| formula | space group | system | functional | remark | result |
|---|---|---|---|---|---|
| (100) Pt7Ag5 surface | No. 10 | 5.9 Å film | r2SCAN | - | calculated energy band gap 0.00 eV |
| SrCaY4O8 | No. 38 | - | LDA | doubtful: it includes the strain energy of another functional's geometry | mixing energy relative to SrY2O4 and CaY2O4 in the Cmcm structure 1.465 meV per atom |
| Sn3PtS5Se3 | No. 156 | Pb-for-Sn substitution (site 2 of 3), 1 in 9 | r²SCAN+D3(BJ) | doubtful: two programs disagree under rev-vdW-DF2 | length of lattice vector c 23.53 Å |
| Ru2Ni | No. 63 | Au-for-Ni substitution, 1 in 12 | HSE06 | doubtful: it includes the strain energy of another functional's geometry | substitution energy 1.33 eV |
| Hf4Co7Ge6 | No. 229 | Cd-for-Ge substitution, 8.33% Cd | HSE12s | - | electronic DOS in a window of about ±0.4 eV centered on the Fermi energy 0.137 states/eV per atom |
| YSc4Pd5 | No. 123 | Pt-for-Pd substitution (site 2 of 3), 1 in 20 | r2SCAN | - | unit-cell parameter a 3.343 Å; length of lattice vector c 16.59 Å; average bond length at the dopant site (13 nearest neighbors) 3.073 Å; change in cell volume per atom -0.063 % |
| (100) IrAlO4 surface | No. 65 | 12.4 Å film | HSE06 | - | calculated energy band gap 0.00 eV |
| (010) Al5P2As2Sb surface | No. 8 | 8.0 Å film | HSE12s | - | valence band maximum below the vacuum level 5.87 eV |
| (010) BiNbO4 surface | No. 15 | 5.6 Å film | r2SCAN | - | surface energy γ 0.83 J/m2 |
| SrNi2Sb2 | No. 129 | - | HSE06 | - | electronic DOS in a window of about ±0.4 eV centered on the Fermi energy 0.441 states/eV per atom |
| Yb2O2Se | No. 164 | - | LAK | - | photon energy at which the absorption coefficient reaches 10 μm⁻¹ 4.635 eV; 589 nm reflectivity 15.43 %; optical constant n at 589 nm 2.294; extinction coefficient κ (λ = 589 nm) 0.000; optical constant n at 193 nm 3.091; extinction coefficient κ (λ = 193 nm) 0.988 |
| (110) Ru4CuAl5 surface | No. 123 | 8.5 Å film | r2SCAN | - | surface energy γ 2.21 J/m2 |
| (100) NbSiC2 surface | No. 31 | 7.9 Å film | HSE06 | - | calculated energy band gap 0.00 eV |
| (100) In2Ga2S5Se surface | No. 5 | 18.6 Å film | r2SCAN | doubtful: the cells may differ in a second way, such as a distortion that only some of them made, so their differences needn't come from the stated change | E_vac − E_CBM 5.00 eV |
| La2ScPd4Sb3 | P-4m2 | Ag substituting for Pd (site 2 of 3), 12.5% Ag | r2SCAN | - | unit-cell parameter a 4.463 Å; length of lattice vector c 11.50 Å; average bond length at the dopant site (4 nearest neighbors) 2.763 Å; change in cell volume per atom 0.898 % |
| (100) YCoSi surface | No. 129 | 9.8 Å film | r2SCAN | - | mean nearest-neighbor separation 2.418 Å; slab thickness between the outermost nuclei 8.093 Å; minimum nearest-neighbour distance 2.216 Å |